Simulation summary

According to HSE06, a pair made of a Cl dopant on a C site and H in an interstitial position (Cl<sub>C</sub>–H<sub>i</sub>) in 4H-carborundum (on the hexagonal site of C, net spin 1 μB at charge +1 and 0 μB at charge 0, in a metastable form at charge +1) (remark: such energies were too low in their lab check) has a classical (Franck-Condon) emission energy for radiative electron capture at charge +1 of 0.29 eV, a vertical excitation energy from the defect level to the CBM, initial charge state 0 of 1.07 eV, a vertical photoluminescence energy for hole capture at charge 0 of 2.07 eV and a vertical absorption energy for exciting a valence band electron to the defect at charge +1 of 2.85 eV. According to HISS, a pair made of a Ge dopant on a Ga site and a N monovacancy (Ge<sub>Ga</sub>–V<sub>N</sub>) in gallium mononitride (net spin 0 μB at charge +2 and 1 μB at charge +1, in a metastable form at charge +1) (remark: the pair isn't bound at some charges; such values missed their lab check) has a classical (Franck-Condon) emission energy for radiative electron capture at charge +2 of 0.46 eV, a vertical excitation energy from the defect level to the CBM, initial charge state +1 of 2.15 eV, a vertical photoluminescence energy for hole capture at charge +1 of 1.91 eV and a vertical absorption energy for exciting a valence band electron to the defect at charge +2 of 3.60 eV. According to DD-r2SCAN, a pair made of an O monovacancy and H in an interstitial position (V<sub>O</sub>–H<sub>i</sub>) in monoclinic hafnium(IV) oxide (P2<sub>1</sub>/c, No. 14) (on the O site with 3 Hf neighbours at a mean 2.08 Å, net spin 0 μB at charge +3 and 1 μB at charge +2) (remark: one charge is never the lowest (negative U); the pair isn't bound at some charges; the host also self-traps holes; such values missed their lab check) has a vertical photoluminescence energy for hole capture at charge +2 of 2.64 eV and a vertical absorption energy for exciting a valence band electron to the defect at charge +3 of 5.25 eV. At the r²SCAN level, a Cu dopant on a La site (Cu<sub>La</sub>) in hexagonal lanthanum sesquioxide (net spin 1 μB at charge -1 and 0 μB at charge -2) (remark: it has rearranged away from the named sites; the host also self-traps holes; such energies were too low in their lab check) shows a vertical photoluminescence energy for hole capture at charge -2 of 0.40 eV and a vertical absorption energy for exciting a valence band electron to the defect at charge -1 of 3.67 eV. According to DD-r2SCAN, Al on Si's site next to Si on N's site in β-Si3N4 (P63/m) (on the N site with 3 Si neighbours at a mean 1.73 Å, net spin 1 μB at charge +3 and 0 μB at charge +2, in a metastable form at charge +3) (remark: it has rearranged away from the named sites; one charge is never the lowest (negative U); such values missed their lab check) has a classical (Franck-Condon) emission energy for radiative electron capture at charge +3 of 5.40 eV and a vertical absorption energy for exciting a valence band electron to the defect at charge +3 of 1.56 eV. According to HSE06, a pair made of an Au substitutional and a Si self-interstitial (Au<sub>Si</sub>–Si<sub>i</sub>) in elemental silicon (net spin 1 μB at charge 0 and 0 μB at charge -1, in a metastable form at charge 0) (remark: it has rearranged away from the named sites; one charge is never the lowest (negative U); such energies were too low in their lab check) has a classical (Franck-Condon) emission energy for radiative electron capture at charge 0 of 0.14 eV, a vertical excitation energy from the defect level to the CBM, initial charge state -1 of 0.86 eV, a vertical photoluminescence energy for hole capture at charge -1 of 0.28 eV and a vertical absorption energy for exciting a valence band electron to the defect at charge 0 of 1.00 eV. At the HSE06 level, a Pt dopant on an Al site (Pt<sub>Al</sub>) in sapphire (aluminum(III) oxide) (net spin 1 μB at charge 0 and 2 μB at charge -1) (remark: such energies were too low in their lab check) shows a classical (Franck-Condon) emission energy for radiative electron capture at charge 0 of 1.62 eV, a vertical excitation energy from the defect level to the CBM, initial charge state -1 of 4.98 eV, a vertical photoluminescence energy for hole capture at charge -1 of 3.13 eV and a vertical absorption energy for exciting a valence band electron to the defect at charge 0 of 6.49 eV. At the HSE06 level, a Ti monovacancy (V<sub>Ti</sub>) in rutile titanium(IV) oxide (net spin 1 μB at charge -1 and 0 μB at charge -2, in a metastable form at charge -2) (remark: one charge is never the lowest (negative U); depends on the cell's size; such energies were too low in their lab check) shows a classical (Franck-Condon) emission energy for radiative electron capture at charge -1 of 0.16 eV and a vertical excitation energy from the defect level to the CBM, initial charge state -2 of 3.27 eV. At the DD-r2SCAN level, a Fe dopant on a Mg site (Fe<sub>Mg</sub>) in magnesium monoxide (net spin 5 μB at charge +1 and 4 μB at charge 0) (remark: such values missed their lab check) shows a classical (Franck-Condon) emission energy for radiative electron capture at charge +1 of 3.14 eV, a vertical excitation energy from the defect level to the CBM, initial charge state 0 of 5.80 eV, a vertical photoluminescence energy for hole capture at charge 0 of 2.82 eV and a vertical absorption energy for exciting a valence band electron to the defect at charge +1 of 5.48 eV. According to HISS, a Sn dopant on a Hf site (Sn<sub>Hf</sub>) in zircon-type hafnium(IV) silicate (net spin 0 μB at charge 0 and 1 μB at charge -1) (remark: one charge is never the lowest (negative U); such values missed their lab check) has a classical (Franck-Condon) emission energy for radiative electron capture at charge 0 of 0.63 eV, a vertical excitation energy from the defect level to the CBM, initial charge state -1 of 3.76 eV, a vertical photoluminescence energy for hole capture at charge -1 of 4.45 eV and a vertical absorption energy for exciting a valence band electron to the defect at charge 0 of 7.57 eV. According to HISS, Co on Al's site in wurtzite AlN (P63mc) (net spin 4 μB at charge 0 and 3 μB at charge -1) (remark: such values missed their lab check) has a classical (Franck-Condon) emission energy for radiative electron capture at charge 0 of 3.64 eV, a vertical excitation energy from the defect level to the CBM, initial charge state -1 of 5.10 eV, a vertical photoluminescence energy for hole capture at charge -1 of 1.52 eV and a vertical absorption energy for exciting a valence band electron to the defect at charge 0 of 2.98 eV. At the HSE06 level, a Cu dopant on an Y site (Cu<sub>Y</sub>) in cubic yttrium sesquioxide (Ia-3, No. 206) (on the Y site with 6 O neighbours at a mean 2.28 Å, net spin 1 μB at charge -1 and 0 μB at charge -2) (remark: it has rearranged away from the named sites; the host also self-traps holes; such energies were too low in their lab check) shows a vertical photoluminescence energy for hole capture at charge -2 of 1.89 eV and a vertical absorption energy for exciting a valence band electron to the defect at charge -1 of 5.07 eV. At the HISS level, a Mn dopant on an In site (Mn<sub>In</sub>) in bixbyite diindium trioxide (on the In site with 6 O neighbours at a mean 2.18 Å, net spin 3 μB at charge +1 and 4 μB at charge 0, in a metastable form at charge 0) (remark: the host also self-traps holes; such values missed their lab check) shows a vertical photoluminescence energy for hole capture at charge 0 of 0.63 eV and a vertical absorption energy for exciting a valence band electron to the defect at charge +1 of 3.46 eV. According to HISS, a Mo dopant on a Ga site (Mo<sub>Ga</sub>) in gallium monophosphide (net spin 1 μB at charge 0 and 0 μB at charge -1) (remark: such values missed their lab check) has a classical (Franck-Condon) emission energy for radiative electron capture at charge 0 of 0.71 eV, a vertical excitation energy from the defect level to the CBM, initial charge state -1 of 0.89 eV, a vertical photoluminescence energy for hole capture at charge -1 of 1.65 eV and a vertical absorption energy for exciting a valence band electron to the defect at charge 0 of 1.83 eV. At the HISS level, Ge on Si's site next to interstitial Na in α-quartz SiO2 (P3221) (net spin 1 μB at charge 0 and 0 μB at charge -1, in a metastable form at charge -1) (remark: one charge is never the lowest (negative U); such values missed their lab check) shows a classical (Franck-Condon) emission energy for radiative electron capture at charge 0 of 0.73 eV, a vertical excitation energy from the defect level to the CBM, initial charge state -1 of 4.69 eV, a vertical photoluminescence energy for hole capture at charge -1 of 4.28 eV and a vertical absorption energy for exciting a valence band electron to the defect at charge 0 of 8.24 eV. At the HISS level, an As monovacancy (V<sub>As</sub>) in aluminium arsenide (net spin 1 μB at charge +2 and 0 μB at charge +1) (remark: one charge is never the lowest (negative U); such values missed their lab check) shows a classical (Franck-Condon) emission energy for radiative electron capture at charge +2 of 1.23 eV and a vertical absorption energy for exciting a valence band electron to the defect at charge +2 of 1.15 eV. At the DD-r2SCAN level, an Ir dopant on a Zr site (Ir<sub>Zr</sub>) in m-zirconium(IV) oxide (net spin 1 μB at charge 0 and 0 μB at charge -1) (remark: the host also self-traps holes; such values missed their lab check) shows a vertical photoluminescence energy for hole capture at charge -1 of 2.13 eV and a vertical absorption energy for exciting a valence band electron to the defect at charge 0 of 3.81 eV. At the DD-r2SCAN level, a pair made of a Si dopant on a Zn site and H in an interstitial position (Si<sub>Zn</sub>–H<sub>i</sub>) in zinc monoxide (net spin 1 μB at charge +2 and 0 μB at charge +1) (remark: one charge is never the lowest (negative U); the pair isn't bound at some charges; such values missed their lab check) shows a classical (Franck-Condon) emission energy for radiative electron capture at charge +2 of 0.40 eV, a vertical excitation energy from the defect level to the CBM, initial charge state +1 of 3.28 eV, a vertical photoluminescence energy for hole capture at charge +1 of 0.07 eV and a vertical absorption energy for exciting a valence band electron to the defect at charge +2 of 2.95 eV. At the HSE06 level, a pair made of an O monovacancy and a Zr monovacancy (V<sub>O</sub>–V<sub>Zr</sub>) in ordered Hf<sub>0.5</sub>Zr<sub>0.5</sub>O<sub>2</sub> (Pc, No. 7) (on the O site with 1 Hf + 2 Zr neighbours at a mean 2.11 Å, net spin 1 μB at charge -1 and 0 μB at charge -2) (remark: one charge is never the lowest (negative U); such energies were too low in their lab check) shows a classical (Franck-Condon) emission energy for radiative electron capture at charge -1 of 2.68 eV and a vertical excitation energy from the defect level to the CBM, initial charge state -2 of 5.47 eV. According to DD-r2SCAN, B on N's site in BN (F-43m) (net spin 1 μB at charge +1 and 2 μB at charge 0) (remark: the spin is unsure; such values missed their lab check) has a classical (Franck-Condon) emission energy for radiative electron capture at charge +1 of 3.66 eV, a vertical excitation energy from the defect level to the CBM, initial charge state 0 of 5.85 eV, a vertical photoluminescence energy for hole capture at charge 0 of 0.83 eV and a vertical absorption energy for exciting a valence band electron to the defect at charge +1 of 3.02 eV. At the DD-r2SCAN level, Ta on Cd's site in zinc-blende CdTe (F-43m) (net spin 1 μB at charge +2 and 2 μB at charge +1) (remark: such values missed their lab check) shows a classical (Franck-Condon) emission energy for radiative electron capture at charge +2 of 1.02 eV, a vertical excitation energy from the defect level to the CBM, initial charge state +1 of 1.53 eV, a vertical photoluminescence energy for hole capture at charge +1 of 0.27 eV and a vertical absorption energy for exciting a valence band electron to the defect at charge +2 of 0.77 eV. At the r²SCAN level, S on O's site next to a vacancy of O in β-Ga2O3 (C2/m) (on the O site with 3 Ga neighbours at a mean 1.91 Å and the O site with 4 Ga neighbours at a mean 2.01 Å, net spin 1 μB at charge +3 and 0 μB at charge +2) (remark: one charge is never the lowest (negative U); the same atoms are lower as another defect; the pair isn't bound at some charges; one charge would lose its carrier to a band; such energies were too low in their lab check) shows a classical (Franck-Condon) emission energy for radiative electron capture at charge +3 of 2.11 eV. At the r²SCAN level, Ge on Zn's site in zinc-blende ZnS (F-43m) (net spin 1 μB at charge +1 and 0 μB at charge 0) (remark: such energies were too low in their lab check) shows a classical (Franck-Condon) emission energy for radiative electron capture at charge +1 of 0.90 eV, a vertical excitation energy from the defect level to the CBM, initial charge state 0 of 2.03 eV, a vertical photoluminescence energy for hole capture at charge 0 of 0.68 eV and a vertical absorption energy for exciting a valence band electron to the defect at charge +1 of 1.81 eV. At the HISS level, a Si monovacancy (V<sub>Si</sub>) in zircon (ZrSiO<sub>4</sub>) (net spin 1 μB at charge -1 and 0 μB at charge -2, in a metastable form at charge -2) (remark: one charge is never the lowest (negative U); such values missed their lab check) shows a classical (Franck-Condon) emission energy for radiative electron capture at charge -1 of 1.10 eV, a vertical excitation energy from the defect level to the CBM, initial charge state -2 of 5.34 eV, a vertical photoluminescence energy for hole capture at charge -2 of 2.08 eV and a vertical absorption energy for exciting a valence band electron to the defect at charge -1 of 6.32 eV.